scandium-doped Hf0.5Zr0.5O2, antipolar orthorhombic phase (Pbca), 6.25% of cation sites doped, 1.56% of oxygen sites vacant as compensation, clamped to the polar phase's (001) plane at -1% biaxial strain, in its own lowest orientation, one quasi-random Hf15Zr15Sc2O63 cell by r2SCAN+rVV10 -> effective coordination number of Sc 6.3, mean bond length of Sc 2.134 Å, effective coordination number of Hf 6.8, mean bond length of Hf 2.126 Å, effective coordination number of Zr 6.7, mean bond length of Zr 2.138 Å
antipolar orthorhombic (Pbca) ZrO2 with Sc on 6.25% of the cation sites and compensating vacancies on 1.56% of the O sites, clamped to the polar phase's (001) plane at +2% biaxial strain, in its own lowest orientation, one quasi-random Zr30Sc2O63 cell by r2SCAN+rVV10 -> effective coordination number of Sc 6.3, mean bond length of Sc 2.160 Å, effective coordination number of Zr 6.7, mean bond length of Zr 2.158 Å, effective coordination number of O 3.4, mean bond length of O 2.156 Å